First-principles data

At the PBEsol level, hafnium zirconium oxide (Hf3Zr3O2) (C2, #5) (biaxially strained by +2% in the (001) plane) shows a unit cell dimension a of 9.796 angstrom, a b of 5.658 angstrom, a lattice parameter c of 5.044 angstrom, a theoretical density of 9.991 g/cc, a mean nearest-neighbour distance of 2.245 angstrom and a maximum first-shell bond length around oxygen of 2.279 angstrom.
According to rSCAN, TaNbC2 (P-6m2) has a DOS within ~0.2 eV of EF of 0.421 states/eV per atom.
At the LAK level, W6NiZn (Pm-3) (on the lattice of Ta6NiZn) shows a DOS within ~0.2 eV of EF of 0.828 states/eV per atom.
According to SevenNet-0 (machine-learned potential), barium cobalt rhenium oxide (Ba2CoReO6) (Fm-3m, #225) has a lowest optical-branch frequency at the BZ center (negative for an imaginary mode) of 98.42 cm⁻¹.
According to PBEsol, cadmium zinc oxide (CdZn2O3) (Cm, #8) has a unit cell dimension a of 17.35 angstrom, a b of 3.314 angstrom, a lattice parameter c of 5.833 angstrom, a theoretical density of 6.099 g/cc, a mean nearest-neighbour distance of 2.001 angstrom and an angle between the a and c axes of the conventional cell of 109.1 degrees.
At the PBEsol level, InCuO (Aem2) shows a DOS within ~0.4 eV of EF of 0.191 states/eV per atom.
At the PBE+U level, gadolinium yttrium molybdenum boride (GdY2MoB7) (Cmcm, #63) shows a largest on-site spin moment of 6.930 μ_B.
At the PBEsol level, Ga2S2Te (I4_1md, #109) (-3.6% equibiaxial strain in (001), other strain components zero) (remark: doubtful) shows a strain energy of 16.76 meV/atom.
Experimentally, unstrained ZnS (zincblende, F-43m) has a band gap of 3.7 eV (300 K). According to B3PW91, zinc sulfide (F-43m, #216) (same cell size and shape as ZnSe) has a calculated bandgap of 2.85 eV.
According to GLLB-SC, TiSiC2 (R3m, #160) (-0.8% strain applied along the [11-20] axis) (remark: doubtful) has a hole effective mass (harmonic mean over directions) of 1.317 m0.
According to HSE06@PBE, gallium aluminum tin oxide (Ga2Al2SnO8) (C2/m, #12) (biaxially strained by +2% in the (001) plane) has a calculated minimum direct band gap of 4.425 eV.
According to vdW-DF-cx, zinc-blende gallium antimonide (F-43m, #216) has a V/N of 29.6 Å³/atom.
At the PET-OMAD-S (machine-learned potential) level, potassium tungstate (C2/m, #12) (biaxially strained by +1.6% in the (001) plane) shows a strain energy of 1.627 meV/atom and a mean biaxial stress (tension positive) of 0.857 GPa.
According to MACE-MPA-0 (machine-learned potential), barium strontium antimonide (BaSrSb) (Imm2, #44) (remark: without LO-TO splitting) has a top zone-centre optical mode of 109 cm⁻¹.
According to PBE, Zr4CN3 (Cmmm) has a formation energy of -1.63 eV per atom.
According to PET-MAD-S 1.6 (machine-learned potential), SnGeO4 (Cmmm) (-3% uniaxial strain along [001]) (remark: without LO-TO splitting) has a top zone-centre optical mode of 809 cm⁻¹.